Calculated properties

2H-WSe2 [P63/mmc], interstitial N / HSE06 (remark: not converged with the cell's size; a lower state may be missing; a charge may not be stable; this method missed its lab check) / (1+/0) donor level above the valence band 0.11 eV / (1+/0) donor level below the conduction band 1.40 eV